DFT results

* Pb2ZnS2Se (Cmc21), -1% biaxial strain in the (001) plane: r²SCAN distance from Pb to its farthest first-shell neighbor 3.572 angstrom, lattice strain perpendicular to the (001) planes 0.776 %
* Pb<sub>2</sub>BiTaO<sub>6</sub> (C2/m), -1% biaxial strain parallel to (100): PBEsol distance from Pb to its farthest first-shell neighbor 2.617 angstrom, lattice strain perpendicular to the (100) planes 0.763 %
* β-PbO (Pbcm), at 1 GPa: r²SCAN+rVV10 distance from Pb to its farthest first-shell neighbor 2.465 angstrom, relative volume change -3.299 %
* Pb3Te2Br2 (C2/m), -1.5% biaxial strain in the (001) plane: r²SCAN distance from Pb to its farthest first-shell neighbor 3.334 angstrom, lattice strain perpendicular to the (001) planes 0.494 %
* Pb2GeMgTe4 (Cmmm), at 6 GPa: r²SCAN distance from Pb to its farthest first-shell neighbor 3.042 angstrom, relative volume change -10.11 %
* PbO2 (Pnma), +3% uniaxial strain along [010]: r²SCAN distance from Pb to its farthest first-shell neighbor 2.358 angstrom, mean strain normal to the load axis -1.001 %
* Pb<sub>2</sub>SnZnS<sub>4</sub> (Pm), at 2 GPa: HSE06 distance from Pb to its farthest first-shell neighbor 3.340 angstrom, relative volume change -8.466 %
* orthorhombic CsPbBr<sub>3</sub>: r²SCAN distance from Pb to its farthest first-shell neighbor 3.237 angstrom
* Mg2Pb3Se3S2 (Imm2), +1.5% uniaxial strain along [100]: HSE06 distance from Pb to its farthest first-shell neighbor 3.212 angstrom, mean strain normal to the load axis -0.417 %
* Pb<sub>5</sub>HgS<sub>6</sub> (C2/m), -1.6% biaxial strain parallel to (001): HSE06 distance from Pb to its farthest first-shell neighbor 3.131 angstrom, lattice strain perpendicular to the (001) planes 1.688 %
* PbRuO<sub>3</sub> (P2<sub>1</sub>/m), at 8 GPa: HSE06+D3 distance from Pb to its farthest first-shell neighbor 2.406 angstrom, relative volume change -7.277 %
* PbGe<sub>2</sub>Si<sub>5</sub> (Pmm2), uniaxial [001] strain of -1.2%: r²SCAN distance from Pb to its farthest first-shell neighbor 2.599 angstrom, mean strain normal to the load axis 0.329 %
* Pb<sub>4</sub>GaTaO<sub>8</sub> (Cmmm), at 6 GPa: r²SCAN distance from Pb to its farthest first-shell neighbor 2.752 angstrom, relative volume change -3.850 %
* In<sub>2</sub>PbCl<sub>2</sub>Br<sub>2</sub> (C2/m), -2.4% biaxial strain parallel to (001): r²SCAN+rVV10 distance from Pb to its farthest first-shell neighbor 3.011 angstrom, lattice strain perpendicular to the (001) planes 3.831 %
* MnPb<sub>4</sub> (Fmmm), -2% biaxial strain parallel to (001): r²SCAN (remark: not the ground state) distance from Pb to its farthest first-shell neighbor 3.517 angstrom, lattice strain perpendicular to the (001) planes 1.288 %
* Pb<sub>7</sub>SnS<sub>6</sub>Se<sub>2</sub> (P2/m), +3% biaxial strain parallel to (100): HSE06 distance from Pb to its farthest first-shell neighbor 3.101 angstrom, lattice strain perpendicular to the (100) planes -1.985 %